{"formula": "gas-phase reaction Bi(NHtBu)3 → Bi(NHtBu)2 + NHtBu", "xc": "r2SCAN-D4//PBE0-D3(BJ)", "remark": "not checked against measurements", "bond dissociation enthalpy at 298 K [kJ/mol]": 202.6}
{"formula": "the gas-phase reaction MnCp(CO)2(PH3) → MnCp(CO)(PH3) + CO", "xc": "PBE0-D3(BJ)", "remark": "this method missed its lab check", "bond dissociation enthalpy at 298 K [kJ/mol]": 191.9, "molar reaction entropy Δ_rS_m at 298 K and 1 bar [J/(mol K)]": 178}
{"formula": "gas-phase reaction B(CH2tBu)Cl2 → BCl2 + CH2tBu", "xc": "ωB97M(2)//PBE0-D3(BJ)", "remark": "not checked against measurements", "bond dissociation enthalpy at 298 K [kJ/mol]": 436.0}
{"formula": "the gas-phase reaction Zn(acac)2(NH3) → Zn(acac)2 + NH3", "case": "acac: acetylacetonato", "xc": "CCSD(T)//PBE0-D3(BJ)", "remark": "not checked against measurements", "bond dissociation enthalpy at 298 K [kJ/mol]": 36.4}
{"formula": "gas-phase reaction S(OH) → S + OH", "xc": "ωB97M(2)//PBE0-D3(BJ)", "remark": "not checked against measurements", "bond dissociation enthalpy at 298 K [kJ/mol]": 321.5}
{"formula": "the gas-phase reaction SnH3(OMe) → SnH2(OMe) + H", "xc": "ωB97M-V//PBE0-D3(BJ)", "bond dissociation enthalpy at 298 K [kJ/mol]": 309.2, "Gibbs free energy change of the reaction at 298 K and 1 bar [kJ/mol]": 273, "Gibbs free energy change of the reaction at 500 K and 1 bar [kJ/mol]": 248, "Gibbs free energy change of the reaction at 700 K and 1 bar [kJ/mol]": 222}
{"formula": "gas-phase reaction SiF3(acac) → SiF2(acac) + F", "case": "acac: acetylacetonato", "xc": "ωB97M(2)//PBE0-D3(BJ)", "bond dissociation enthalpy at 298 K [kJ/mol]": 491.9}
{"formula": "the gas-phase reaction ScCp2(OSiMe3) → ScCp2 + OSiMe3", "xc": "ωB97M(2)//PBE0-D3(BJ)", "remark": "not checked against measurements", "bond dissociation enthalpy at 298 K [kJ/mol]": 531.2}
{"formula": "gas-phase reaction AlCl2(OtBu) → AlCl2 + OtBu", "xc": "ωB97M-V//PBE0-D3(BJ)", "remark": "not checked against measurements", "bond dissociation enthalpy at 298 K [kJ/mol]": 482.9, "Gibbs free energy change of the reaction at 298 K and 1 bar [kJ/mol]": 429, "Gibbs free energy change of the reaction at 500 K and 1 bar [kJ/mol]": 389, "Gibbs free energy change of the reaction at 700 K and 1 bar [kJ/mol]": 350}
{"formula": "gas-phase reaction MoCl2(NH2)3 → MoCl2(NH2)2 + NH2", "xc": "ωB97M(2)//PBE0-D3(BJ)", "remark": "not checked against measurements", "bond dissociation enthalpy at 298 K [kJ/mol]": 279.2}
{"formula": "the gas-phase reaction Fe(CO)4(N2) → Fe(CO)3(N2) + CO", "xc": "ωB97M(2)//PBE0-D3(BJ)", "remark": "this method missed its lab check; far from the other functionals; a ground state's spin is unsure", "bond dissociation enthalpy at 298 K [kJ/mol]": 214.4}
{"formula": "gas-phase reaction InMe2(SH) → InMe2 + SH", "xc": "ωB97M-V//PBE0-D3(BJ) in PySCF", "remark": "not checked against measurements", "bond dissociation enthalpy at 298 K [kJ/mol]": 335.4}